First-principles data

HSE06 gives tetragonal (P42/nmc) ZrO2 with Ce on 12.5% of the cation sites, with the dopants filling adjacent cation planes in turn, normal to the polar phase's a axis (stress-free, Zr28Ce4O64 cell) (remark: not checked against measurements) a calculated band-gap energy (counting any defect levels) of 4.20 eV.

HSE06 on r2SCAN+rVV10 geometries gives wurtzite AlN with Zn on 16.7% of the cation sites and Si on 16.7% of the cation sites ((0001) film at 0% biaxial strain, one quasi-random Al32Zn8Si8N48 cell, uniform polarization reversal through the layered hexagonal structure) a calculated band-gap energy (at the transition state) of 3.97 eV.

HSE06 on r2SCAN+rVV10 geometries gives gadolinium-doped HfO2 in the polar Pca2_1 phase, Gd on 12.5% of cation sites with compensating V_O on 3.12% of O sites ((001) film, -2% biaxial strain, one Hf28Gd4O62 SQS) (remark: not checked against measurements; 4f levels left out) a calculated band-gap energy (counting any defect levels) of 5.47 eV.

HSE06 on r2SCAN+rVV10 geometries gives rutile TiO2 with 2 W_Ti + 1 V_Ti per 16 f.u. (lowest arrangement found, stress-free, space group Fmmm) (remark: not checked against measurements) a calculated band-gap energy of 3.45 eV.